First-principles data

| formula | system | theory | remark | sum of atomic spin populations over the first reactant |
|---|---|---|---|---|
| TS of WCl5(g) + Si(NH2)4(g) → W(NHSi(NH2)3)Cl4(g) + HCl(g) | doublet path, step 1 of 2; second reactant: a molecular model of an amino group; surface modeled: silicon nitride | ωB97X-V | another of the model's groups binds in the highest saddle, which may lie too low | 0.96 |
| prereaction complex for gas-phase formation of RhF5I and HF from RhF6 and HI by protonolysis | 2S + 1 = 4 | ωB97X-D3(BJ) | - | 2.25 |